[r²SCAN+rVV10] Tl2Cr2TeSe6 (space group C2/m): Bader volume averaged over Tl sites = 30.6 Å³, Bader volume averaged over Cr sites = 10.9 Å³, Bader volume averaged over Te sites = 21.4 Å³, Bader volume averaged over Se sites = 29.7 Å³
[r2SCAN meta-GGA] RhPd2Pt8 (space group C2/m): μ_0M = 0.33 T, spin polarization P at the Fermi energy = -15 %
[r²SCAN+rVV10 shifted to the HSE06 gap] (N2H5)2(C6O4Cl2) (space group P21/c): static refractive index n(0) = 1.88, ion-clamped dielectric constant = 3.54, optical constant n at 589 nm = 1.99, Δn(λ → ∞) = 0.441, optical birefringence at 589 nm = 0.635, direct optical absorption onset E_onset at 1 μm⁻¹ = 2.51 eV
[r²SCAN+rVV10] LiBiI4 (space group P2/m): elastic tensor component C46 = -1.1 GPa
[r²SCAN+rVV10] Rb3CaPu2S6 (space group C2/m): local magnetic moment on Pu = 4.40 Bohr magnetons
[r2SCAN meta-GGA] CaPdGaSn (space group R3m): number of electrons in occupied 5s states per Sn atom = 1.5, centroid of the occupied Sn 5s PDOS (E_F = 0) = -7.15 eV, number of electrons in occupied 5p states per Sn atom = 2.9, centroid of the occupied Sn 5p PDOS (E_F = 0) = -2.55 eV
[r²SCAN+rVV10] La4YSe7 (space group Cm): shortest Y–Se bond length = 2.80 angstrom, shortest La–Se bond length = 2.91 angstrom
[r²SCAN+rVV10] C16H8Ag2F6N2O4 (space group C2/c): number of electrons in occupied 4d states per Ag atom = 9.9, band center ε_4d − E_VBM of occupied Ag states = -1.51 eV, number of electrons in occupied 2p states per C atom = 2.4, band center ε_2p − E_VBM of occupied C states = -5.59 eV, number of electrons in occupied 2p states per O atom = 4.7, band center ε_2p − E_VBM of occupied O states = -3.75 eV
[r2SCAN meta-GGA] BaPdPtGe2 (space group I-4m2): density of states at the Fermi level = 0.53 per eV per atom
[r2SCAN meta-GGA] IrCu3Zn (space group P21/m): number of electrons in occupied 5d states per Ir atom = 8.5, centroid of the occupied Ir 5d PDOS (E_F = 0) = -2.53 eV, number of electrons in occupied 3d states per Cu atom = 9.8, centroid of the occupied Cu 3d PDOS (E_F = 0) = -2.96 eV, number of electrons in occupied 3d states per Zn atom = 10, centroid of the occupied Zn 3d PDOS (E_F = 0) = -7.56 eV
[r2SCAN meta-GGA] Ta5Mo4Fe (space group P4/mmm): Bader volume averaged over Ta sites = 15.4 Å³, Bader volume averaged over Mo sites = 17.6 Å³, Bader volume averaged over Fe sites = 14.9 Å³
[r2SCAN meta-GGA] MgIn3 (space group Pm-3m) (remark: metallic, and in good metals electrons carry most of the heat): κ_el at room temperature from the Wiedemann–Franz relation = 88 W/m·K, bulk modulus divided by modulus of rigidity = 4.00, speed of sound (longitudinal) = 3.11 km s⁻¹, v_t = 1.34 km s⁻¹, mean sound speed = 1.52 km s⁻¹, T_D = 156 K, minimum lattice thermal conductivity κ_min = 0.38 W/m·K
[r²SCAN+rVV10] BaLaAgTeS2 (space group Cmcm): shortest Ag–S bond length = 2.54 angstrom, shortest Ag–Te bond length = 2.77 angstrom, shortest La–S bond length = 2.92 angstrom, shortest Ba–S bond length = 3.26 angstrom
[r2SCAN meta-GGA] palladium dioxide (space group Pnnm): hull distance = 0.0 meV/atom, cohesive energy = 3.71 eV atom⁻¹, density ρ = 7.33 g/cm³ [experiment: PdO2 (rutile, P42/mnm): density 7.44 g/cm³ (powder, pycnometric)]
[r2SCAN meta-GGA] Mo2O3(PO4)2 (space group P21/m): Bader volume averaged over Mo sites = 8.8 Å³, Bader volume averaged over P sites = 2.8 Å³, Bader volume averaged over O sites = 15.9 Å³
[r²SCAN+rVV10] La3CBi (space group Pnma): plasma frequency = 0.89 eV, √⟨v_F²⟩ = 1.77 ×10⁵ m/s, product of electrical resistivity ρ and carrier mean free path λ = 129 ×10⁻¹⁶ Ω m², lowest Drude plasma frequency = 0.72 eV, max. plasma freq. = 1.07 eV, resistivity–mean free path product along the best axis = 96.3 ×10⁻¹⁶ Ω m²
[r2SCAN meta-GGA] Sr3Zn2Ge3 (space group Cmcm): orbital-resolved DOS at E_F for Sr 4d (eV⁻¹ per Sr atom) = 0.040, orbital-resolved DOS at E_F for Zn 3d (eV⁻¹ per Zn atom) = 0.001, orbital-resolved DOS at E_F for Ge 4s (eV⁻¹ per Ge atom) = 0.008, orbital-resolved DOS at E_F for Ge 4p (eV⁻¹ per Ge atom) = 0.031
[r2SCAN meta-GGA] Sr2Pt2O7 (space group Fd-3m): magnitude of the Pt spin magnetic moment with spin-orbit coupling = 0.02 Bohr magnetons, net μ_spin (SOC) = 0.35 μB per formula unit
[r2SCAN meta-GGA] Sr3Rh2Ga4 (space group C2/m): plasma frequency = 2.79 eV, √⟨v_F²⟩ = 3.52 ×10⁵ m/s, product of electrical resistivity ρ and carrier mean free path λ = 24.4 ×10⁻¹⁶ Ω m², lowest Drude plasma frequency = 1.57 eV, max. plasma freq. = 3.43 eV, resistivity–mean free path product along the best axis = 17.1 ×10⁻¹⁶ Ω m²
[r²SCAN+rVV10] (C6H18N2)Cl2 (space group P-1): number of electrons in occupied 3p states per Cl atom = 5.7, band center ε_3p − E_VBM of occupied Cl states = -0.33 eV
[r2SCAN meta-GGA] Li2CaNbF8 (space group I-4): E_f = -3.52 eV atom⁻¹
[r²SCAN+rVV10] K2Ba2US6 (space group C2/m): ΔE(VB1–VB2) = 0.24 eV
[r2SCAN meta-GGA] BaMg4AgIn2 (space group R-3m): ε′(633 nm) = -6.4, imaginary part of the dielectric constant at a wavelength of 633 nm = 37
[r2SCAN meta-GGA] copper(II) hydrogen sulfate (space group P21/c): 300 K effective density of valence-band states N_V = 9.3e+19 cm⁻³, splitting between the top valence band and the next same-spin band = 0.18 eV, absolute energy difference between the majority- and minority-spin VBMs = 0.52 eV
[HSE06 hybrid DFT] Tl2Ni(SO4)2·6H2O (space group P21/c): largest sphere-integrated Ni moment magnitude = 1.74 Bohr magnetons
[r²SCAN shifted to the HSE06 gap] Ba4Zr3O10 (space group I4/mmm): ordinary index n_o at 589 nm (E ⊥ c) = 2.04, index of refraction along c at a wavelength of 589 nm = 2.06
[r²SCAN+rVV10] Rb2NaUTe4 (space group P2/m): effective mass of holes along c* = 1.4 mₑ, hole effective mass along the b axis = 2.5 mₑ, hole effective mass along a = 4.2 mₑ
[r2SCAN meta-GGA] K2PdRh2O6 (space group C2/m): Bader partial charge averaged over K sites = 0.85 e, Bader partial charge averaged over Pd sites = 1.38 e, Bader partial charge averaged over Rh sites = 1.35 e, Bader partial charge averaged over O sites = -0.96 e
[r2SCAN meta-GGA] RuPt7 (space group Fm-3m): absorption cross section per unit volume of a small sphere in water from 400 to 700 nm = 9.4 μm²/μm³, absorption cross section per unit volume of a small sphere in water from 700 to 1350 nm = 1.6 μm²/μm³
[r2SCAN meta-GGA] Cr2Co3Ni3 (space group Pmmm): imaginary part of the interband dielectric function at 3 eV = 20, imaginary part of the interband dielectric function at 5 eV = 5.9
[r2SCAN meta-GGA] SrCuInS3 (space group P21/m): number of electrons in occupied 3d states per Cu atom = 9.8, band center ε_3d − E_VBM of occupied Cu states = -2.10 eV, number of electrons in occupied 5s states per In atom = 0.9, band center ε_5s − E_VBM of occupied In states = -7.09 eV, number of electrons in occupied 5p states per In atom = 1.5, number of electrons in occupied 3p states per S atom = 5.0
[r2SCAN meta-GGA] BaCuSi (space group P213): imaginary part of the interband dielectric function at 0.5 eV = 70, imaginary part of the interband dielectric function at 0.75 eV = 18, imaginary part of the interband dielectric function at 1 eV = 4.5, imaginary part of the interband dielectric function at 1.25 eV = 11, imaginary part of the interband dielectric function at 1.5 eV = 19, imaginary part of the interband dielectric function at 2 eV = 16